Compound & Space group & System & Method & Remark & Result \\
\hline
CoFeO(PO$_{4}$) & Pnma & - & r2SCAN+U & without LO-TO splitting & highest Γ-point phonon frequency 1120 cm⁻¹ \\
gadolinium zirconate & C2/m & calculated at 300 K & r²SCAN & - & percentage ratio of third-order to harmonic forces under classical thermal sampling 15; percentage share of four-phonon interactions in the scattering of heat-conducting phonons 13; coherence contribution to lattice thermal conductivity in percent 7 \\
SrCrF$_{4}$ & I4/mcm & calculated at 300 K & r2SCAN+U & - & frequency at 50% cumulative lattice thermal conductivity for 100 nm grains 65 cm⁻¹; frequency at 90% cumulative lattice thermal conductivity for 100 nm grains 205 cm⁻¹ \\
wurtz-stannite Cu$_{2}$CdSiSe$_{4}$ & - & - & r²SCAN & - & hole Fröhlich polaron binding energy 14 meV; Fröhlich binding energy for electrons 6 meV \\